First-principles data

amorphous Si3N4 with 4.3 NH2/nm² and 4.3 NH/nm² vs amorphous SiO2 with 4.1 OH/nm², initial uptake of MoCl5 after the inhibitor bis(dimethylamino)dimethylsilane (100 Pa; a layer with a one-molecule gap in each cell wherever it stays), partial pressure of the precursor: 10 Pa / transition-state theory on r2SCAN+rVV10 (no better than guessing on published processes) (remark: this method missed its lab check on sticking probabilities; first steps on ideal surfaces, not a film's selectivity; one patch of a glass that a learned potential made; the slab has a lower form; this approach missed its lab check on selectivity) / log10 of the relative uptake rate, Si3N4 vs. SiO2, at 250 °C: 4.9